Compound	Case	Theory	Remark	Result
reaction NiCp2* + H* → Ni(Cp)* + CpH* on Al-terminated Ni2Al3(10-11)	-	RPBE//rev-vdW-DF2	this method puts whole depositions too far uphill	reaction energy (each species adsorbed separately) -2.62 eV
antipolar orthorhombic (Pbca) ZrO2 with N on 1.56% of the anion sites and F on 1.56% of the anion sites	stress-free, Zr32O62NF cell	LDA	not checked against measurements	energy relative to the polar Pca21 phase -11.5 meV per formula unit
Al vacancy near the interface of SiO2 deposited on the polar faces of Al0.25Ga0.75N	1.4 Å into the Al0.25Ga0.75N from interface 2, the N face, (000-1), of Al0.25Ga0.75N against SiO2, at a site bonded to 4 N	TASK	one site in one model; one charge is only metastable; the defect moves or rebonds away from this site; includes a wider rearrangement of the stack; the same calculation in HSE06 missed its lab check	transition level above valence band of Al0.25Ga0.75N (+4/+3) -0.47 eV
amorphous In-Ga-O with In:Ga = 1:5	O atom (bonded to 1 In and 3 Ga at 1.83 to 2.62 Å), defect-free, quenched sample 5	r²SCAN	such values missed their lab check; a learned potential made the glass	quadrupole coupling C_Q of ¹⁷O 4.05 MHz; field-gradient asymmetry η 0.74
reaction 5 MoOCl4(g) + 3 SiCl4(g) + 21 H2(g) → Mo5Si3(s) + 32 HCl(g) + 5 H2O(g)	-	rev-vdW-DF2	this method missed its lab check, putting depositions too far uphill	electronic reaction energy 9.80 eV; reaction free energy with each gas at 1 bar (200 °C) 4.21 eV; reaction free energy with each gas at 1 bar (300 °C) 2.85 eV; reaction free energy with each gas at 1 bar (400 °C) 1.53 eV
reaction Hf(N(CH3)2)2Cp(NH)* → Hf(N(CH3)2)2CpN* + H* on Hf/N-terminated HfN(100)	-	optB88-vdW//rev-vdW-DF2	the same calculation in rev-vdW-DF2 missed its lab check	activation barrier from the adsorbed reactant 2.19 eV
the reaction N2H4* → 2 NH2* on Ir(111) precovered with 1.9 acac per nm²	1.61 nm² cell, acac: acetylacetonate	RPBE//rev-vdW-DF2	any barrier to entering the layer is left out	energy of the transition state relative to the gas-phase reactant -0.44 eV
uncovered (111) face of rhodium	O atom (in C5H7O2; bonded to C, and to 2 Rh of the surface) of the adsorbed product of the step Cu(acac)2 → Cu(acac)* + acac*, coverage 1.01 per nm²	r²SCAN ΔSCF on r²SCAN+rVV10 geometries	its lab check passed, but had no case like this; the product may have lower forms	core-level O 1s binding energy (from the Fermi level, calibrated to one measured line) 530.42 eV